{"formula": "Rh occupying a single Si vacancy 0.6 Å below the δ-Ni₂Si(100) surface with Ni termination", "case": "indexed with b < a < c", "xc": "r2SCAN+rVV10 on rescaled rev-vdW-DF2 geometries", "remark": "the same calculation in rev-vdW-DF2 missed its lab check on pure metals; the clean slab may be magnetic", "substitutional formation energy E_form (Rh supplied by solid rhodium, Si removed to solid silicon) [eV]": 2.56}
{"formula": "thermal ALD of NiSi on Ni/Si-terminated NiSi(010) (axes b < a < c) from Ni(Me-amd)2, then SiH3Cl", "case": "doses: 10 Pa for 2 s then 100 Pa for 10 s, with 5 s purges, Me-amd: N,N'-dimethylacetamidinate", "xc": "a mean-field microkinetic model on RPBE//rev-vdW-DF2 (worse than guessing on published processes)", "remark": "this model missed its lab check; may include a sideways shift of the top layer, which this method favours; growth from the precursor alone may be false; the precursor already loosens a ligand as it lands; the model has no sink for the precursor's carbon, so any that stays limits growth; some by-products' volatility is assumed; saturation is unsure, as dense layers rebuild the surface; unlimited, CVD-like growth from an endless supply of gas, off the film's composition, with solid C favoured; not yet steady", "net Ni growth per cycle at 200 °C [atoms/nm²]": 0.19, "net Si growth per cycle at 200 °C [atoms/nm²]": 0.37}